Computed values

Formula, Symmetry, System, Theory, Remark, Total energy with respect to the R-3m configuration with 0% unlike-atom pairs [meV atom⁻¹]
Sc2InAl2N5, "R3m, rhombohedral", R3m order with 12% unlike pairs, PBE, doubtful: it includes the strain energy of another functional's geometry, -8.995